First-principles data

| formula | case | theory | result |
|---|---|---|---|
| the third transition state in the aqueous cleavage of the Si-N bond of Si(NH2)2(OH)-NH2 (a cluster model of silicon nitride) by HF with HCl | 3 further explicit waters, etchant at 1 mol/L, its parts already together, associative path; at this point: 2 H transfers | ωB97M-V/SMD//B3LYP-D4 | Si-N Wiberg bond order (bond to the leaving group) 0.45; intrinsic atomic orbital charge on the central Si 1.81 e; intrinsic atomic orbital charge on the leaving N -0.77 e |
| the third intermediate in the aqueous cleavage of the Si-N bond of Si(NH2)2-NH in the ring Si(NH2)2NH(SiH2NH)3 (a cluster model of silicon nitride) by F⁻ | 3 further explicit waters, etchant at 1 mol/L, associative path; at this point: adduct | ωB97M-V/SMD//B3LYP-D4 | Si-N Wiberg bond order (bond to the leaving group) 0.38; intrinsic atomic orbital charge on the central Si 1.75 e; intrinsic atomic orbital charge on the leaving N -0.97 e; Si-F Wiberg bond order (new bond) 0.47 |
| the second intermediate in the aqueous cleavage of the Si-N bond of Si(NHSiH3)2(NH2)-NHSiH3 (a cluster model of silicon nitride) by HF2⁻ | 3 further explicit waters, etchant at 1 mol/L, associative path; at this point: adduct | ωB97M-V/SMD//B3LYP-D4 | Si-N Wiberg bond order (bond to the leaving group) 0.79; intrinsic atomic orbital charge on the leaving N -1.17 e |
| first intermediate in the aqueous cleavage of the Si-N bond of Si(NHSiH3)2(NH2)-NHSiH3 (a cluster model of silicon nitride) by HF with H3PO4 | 3 further explicit waters, etchant at 1 mol/L, its parts already together, associative path; at this point: adduct | ωB97M-V/SMD//B3LYP-D4 | Si-N Wiberg bond order (bond to the leaving group) 0.67; intrinsic atomic orbital charge on the central Si 1.75 e; intrinsic atomic orbital charge on the leaving N -1.14 e; Si-F Wiberg bond order (new bond) 0.44 |
| TS1 for Si–N bond cleavage in Si(NH₂)₃–NH₂ (silicon nitride cluster model) by OH⁻ in water | no further explicit waters, etchant at 1 mol/L, associative path; at this point: Si-O forms | ωB97M-V/SMD//B3LYP-D4 | Si-N Wiberg bond order (bond to the leaving group) 0.76; intrinsic atomic orbital charge on the central Si 1.71 e; intrinsic atomic orbital charge on the leaving N -1.06 e; Si-O Wiberg bond order (forming bond) 0.18 |
| the fifth transition state in the aqueous cleavage of the Si-N bond of Si(NH2)(OH)2-NHSiH3 (a cluster model of silicon nitride) by HF with H3PO4 | 3 further explicit waters, etchant at 1 mol/L, its parts already together, associative path; at this point: Si-O breaks | ωB97M-V/SMD//B3LYP-D4 | Si-N Wiberg bond order (bond to the leaving group) 0.47; intrinsic atomic orbital charge on the central Si 1.90 e; intrinsic atomic orbital charge on the leaving N -0.94 e |
| fourth transition state in the aqueous cleavage of the Si-N bond of Si(NHSiH3)F2-NHSiH3 (a cluster model of silicon nitride) by two HF | 3 further explicit waters, etchant at 1 mol/L, its parts already together, associative path; at this point: Si-O forms | ωB97M-V/SMD//B3LYP-D4 | Si-N Wiberg bond order (bond to the leaving group) 0.52; intrinsic atomic orbital charge on the central Si 1.98 e; intrinsic atomic orbital charge on the leaving N -0.94 e; Si-O Wiberg bond order (forming bond) 0.04 |
| the second transition state in the aqueous cleavage of the Si-N bond of SiF3-NHCH3 (a cluster model of SiCN) by HF2⁻ | 3 further explicit waters, etchant at 1 mol/L, associative path; at this point: 2 H transfers | ωB97M-V/SMD//B3LYP-D4 | Si-N Wiberg bond order (bond to the leaving group) 0.64; intrinsic atomic orbital charge on the central Si 2.03 e; intrinsic atomic orbital charge on the leaving N -0.77 e |